First-principles data

With PET-OMat-S (machine-learned potential), we obtain for YNiP2 (I-4m2) (remark: without LO-TO splitting) a highest phonon wavenumber at q = 0 (without LO–TO splitting) of 375 cm⁻¹.
With LDA, we obtain for stannite Cu2HgSnSe4 (I-42m) (remark: without LO-TO splitting) a highest phonon wavenumber at q = 0 (without LO–TO splitting) of 228 cm⁻¹.